- La2MoO2 (I4/mmm): DFT (PBEsol) volume 21 Å³/atom
- MnZn3S2Te2 (R-3m): PET-OMat-S (machine-learned potential) lowest optical-branch frequency at the BZ center (negative for an imaginary mode) 16.53 cm-1